First-principles data

AuAgTe2Se2 (space group No. 13); r2SCAN+rVV10; density ρ: 7.71 g cm⁻³; E_hull (compound itself excluded from the hull): 32 meV atom⁻¹; cohesive energy of the solid: 2.98 eV/atom; N(E_F): 0.05 per eV per atom
CoKN (space group No. 14); r2SCAN; density ρ: 3.36 g cm⁻³; cohesive energy of the solid: 3.51 eV/atom
CuAu-ordered GaAlAs2 (space group P-4m2); r2SCAN; density ρ: 4.49 g cm⁻³; E_hull (compound itself excluded from the hull): 4 meV atom⁻¹
Pd6S (space group P-31c); r2SCAN; density ρ: 10.36 g cm⁻³; E_hull (compound itself excluded from the hull): 5 meV atom⁻¹; cohesive energy of the solid: 4.08 eV/atom; N(E_F): 0.58 per eV per atom
AlLa3Ge3 (space group No. 44); r2SCAN+rVV10; density ρ: 6.17 g cm⁻³; E_hull (compound itself excluded from the hull): 36 meV atom⁻¹; cohesive energy of the solid: 4.95 eV/atom; N(E_F): 0.45 per eV per atom
Mo3Pr2O12 (space group No. 15); r2SCAN; density ρ: 5.01 g cm⁻³; E_hull (compound itself excluded from the hull): -36 meV atom⁻¹ [observed: Mo3Pr2O12 (phase not stated): density = 4.84 g/cm³]
In4As3P (space group P-43m); r2SCAN+rVV10; density ρ: 5.41 g cm⁻³; E_hull (compound itself excluded from the hull): 3 meV atom⁻¹; cohesive energy of the solid: 3.26 eV/atom
Cd3Ag3Y2 (space group No. 160); r2SCAN+rVV10; density ρ: 8.33 g cm⁻³; E_hull (compound itself excluded from the hull): 1 meV atom⁻¹; cohesive energy of the solid: 3.08 eV/atom; N(E_F): 0.49 per eV per atom
FeAlO4 (space group P21/c); r2SCAN; density ρ: 4.56 g cm⁻³; E_hull (compound itself excluded from the hull): 66 meV atom⁻¹; cohesive energy of the solid: 5.30 eV/atom
Y4As3Se (space group No. 139); r2SCAN+rVV10; density ρ: 5.66 g cm⁻³; E_hull (compound itself excluded from the hull): 1 meV atom⁻¹; cohesive energy of the solid: 5.60 eV/atom; N(E_F): 0.21 per eV per atom
Sn8Ga7Pt8Mn (space group No. 216); r2SCAN; density ρ: 10.57 g cm⁻³; E_hull (compound itself excluded from the hull): 2 meV atom⁻¹; cohesive energy of the solid: 4.48 eV/atom; N(E_F): 0.36 per eV per atom
InNi8B15O32 (space group No. 1); r2SCAN+U; density ρ: 4.68 g cm⁻³; E_hull (compound itself excluded from the hull): 75 meV atom⁻¹
L10 iron platinum (space group No. 123); r2SCAN; density ρ: 14.98 g cm⁻³; E_hull (compound itself excluded from the hull): -49 meV atom⁻¹; cohesive energy of the solid: 5.51 eV/atom; N(E_F): 0.62 per eV per atom [observed: FePt (tetraferroplatinum, P4/mmm): density = 15.07 g/cm³]
Al2NiDy (space group No. 63); r2SCAN; density ρ: 6.50 g cm⁻³; E_hull (compound itself excluded from the hull): -33 meV atom⁻¹; N(E_F): 0.39 per eV per atom
Rh5Ru (space group No. 65); r2SCAN; density ρ: 12.46 g cm⁻³; E_hull (compound itself excluded from the hull): 13 meV atom⁻¹; cohesive energy of the solid: 5.57 eV/atom; N(E_F): 1.10 per eV per atom
Hf6CN2 (space group No. 162); r2SCAN; density ρ: 12.98 g cm⁻³; E_hull (compound itself excluded from the hull): 19 meV atom⁻¹; cohesive energy of the solid: 7.31 eV/atom; N(E_F): 0.81 per eV per atom
Ca2TmInSe5 (space group Cmc21); r2SCAN+rVV10; density ρ: 5.51 g cm⁻³; E_hull (compound itself excluded from the hull): 54 meV atom⁻¹
KBa3Mg8(PO4)8 (space group P-1); r2SCAN0; density ρ: 2.96 g cm⁻³; E_hull (compound itself excluded from the hull): 69 meV atom⁻¹
Sc5SbTe4 (space group No. 166); r2SCAN; density ρ: 5.55 g cm⁻³; E_hull (compound itself excluded from the hull): -2 meV atom⁻¹; cohesive energy of the solid: 4.49 eV/atom; N(E_F): 0.60 per eV per atom
bismuth arsenate (space group No. 88), no spin; r2SCAN; density ρ: 7.60 g cm⁻³; cohesive energy of the solid: 4.18 eV/atom [observed: BiAsO4 (tetrarooseveltite, scheelite type, I41/a): density = 7.64 g/cm³ (from X-ray cell)]
In3Pt2K (space group No. 12); r2SCAN; density ρ: 9.10 g cm⁻³; E_hull (compound itself excluded from the hull): 75 meV atom⁻¹; cohesive energy of the solid: 3.69 eV/atom; N(E_F): 0.43 per eV per atom
HfNb2C2 (space group R3m); r2SCAN; density ρ: 9.52 g cm⁻³; E_hull (compound itself excluded from the hull): 56 meV atom⁻¹; cohesive energy of the solid: 7.63 eV/atom; N(E_F): 0.37 per eV per atom
BaHCl3 (space group No. 14); r2SCAN+rVV10; density ρ: 3.20 g cm⁻³; E_hull (compound itself excluded from the hull): 41 meV atom⁻¹; cohesive energy of the solid: 3.73 eV/atom
In2PbK2O6 (space group No. 12); r2SCAN; density ρ: 5.74 g cm⁻³; E_hull (compound itself excluded from the hull): -11 meV atom⁻¹; cohesive energy of the solid: 4.02 eV/atom